| Formula | Case | Method | Remark | Electronic adsorption energy ΔE$_{ads}$, exothermic negative [eV] |
|---|---|---|---|---|
| BuPO3H2 adsorbed on W(110), with half a layer of O in threefold hollows (2×1) | not dissociated, surface concentration 0.59E14 cm-2 | r2SCAN+rVV10 | not checked against measurements | -2.21 |
| Sn(NMe2)4 adsorbed on AlN(0001), with NH2 on three in four of the top Al atoms and NH3 on the rest | not dissociated, surface concentration 1.00E14 cm-2 | rev-vdW-DF2//r2SCAN+rVV10 | not checked against measurements; the slab has an unscreened polarization field | -0.63 |
| SF$_6$ on defective single-layer MoS$_2$ (unsupported), with 1 in 16 S sites of the top S layer vacant | not dissociated, surface concentration 0.72E14 cm-2 | HSE06-D3//r2SCAN+rVV10 | not checked against measurements | -0.34 |
| HfCp(NMe2)3 adsorbed on a free monolayer of WSe2 | not dissociated, surface concentration 0.66E14 cm-2 | RPBE-D3//r2SCAN+rVV10 | not checked against measurements | -0.89 |